{"formula": "hexagonal Zr2Cu3Al", "sg": "P6_3/mmc", "xc": "r2SCAN meta-GGA", "principal EFG component Vzz at the Zr site [×10²¹ V/m²]": 0.39, "electric field gradient asymmetry η at the zirconium nucleus": 0.00, "abs(CQ) for Zr [MHz]": 1.65, "highest pure quadrupole resonance frequency of zirconium [MHz]": 0.496, "principal EFG component Vzz at the Cu site [×10²¹ V/m²]": 0.56, "electric field gradient asymmetry η at the copper nucleus": 0.46}
{"formula": "monoclinic La6NTe5", "sg": "C2/m", "xc": "r2SCAN+rVV10", "wavelength of the reflectance dip [nm]": 660, "reflectance at the dip minimum [%]": 15}
{"formula": "monoclinic Rb2Ge2S5", "sg": "C2/c", "xc": "r2SCAN+rVV10", "average partial charge on rubidium by Bader partitioning [e]": 0.84, "average partial charge on germanium by Bader partitioning [e]": 1.42, "average partial charge on sulfur by Bader partitioning [e]": -0.91}
{"formula": "triclinic C18H16CdN14O2", "sg": "P-1", "xc": "HSE06 hybrid DFT", "computed bandgap [eV]": 3.98}